| formula | case | method | remark | result |
|---|---|---|---|---|
| a shorted capacitor of tetragonal (P4mm) BaTiO3 (001) between Pt(001) electrodes | 17 cation planes thick, ending in TiO2, at -3% biaxial strain, fcc Pt strained to fit the film, abrupt single-domain model | TASK on r2SCAN+rVV10 geometries | not checked against measurements; a band edge is near the Fermi level in r2SCAN+rVV10, so carriers may spill into the film | electric field across the film thickness (negative when opposing the polarisation) -2.0 MV/cm |
| amorphous indium-gallium oxide (1:1 In:Ga) | In atom (neighbours O at 2.07, 2.15, 2.16 and 2.44 Å; nearest metal Ga at 3.32 Å; 2.15 Å from the defect) with the most spin in its sphere at an O vacancy (charge +1; the missing O was bonded to 2 In and 1 Ga; nearest metals In at 2.1 Å, In at 2.3 Å, Ga at 3.3 Å, In at 3.4 Å and In at 3.6 Å) | DFT (r2SCAN) | not checked against measurements; a learned potential made the glass; it may ionize in a larger cell; this method's Ga and In couplings were 30 to 70% too small in two measured radicals; the isotropic part lacks core polarization; this form is never the stable one in HSE06 | isotropic hyperfine parameter a for In-115 4641 MHz; smallest-magnitude eigenvalue of the In-115 hyperfine matrix 4577 MHz; principal value of A(¹¹⁵In) with the second-largest magnitude 4579 MHz; largest-magnitude principal value of the ¹¹⁵In hyperfine tensor 4766 MHz |